Within r²SCAN, H interstitial defect in the vicinity of the monoclinic HfO₂(001)/a-SiO₂ interface (site in a-SiO₂ at 0.5 Å from interface no. 2, bound to 1 O in the +1 state and to 2 Hf in the -1 state) (remark: one site in one model; the same calculation in HSE06 missed its lab check) is found to have a transition level above valence band of monoclinic HfO2 (+1/-1) of 3.35 eV.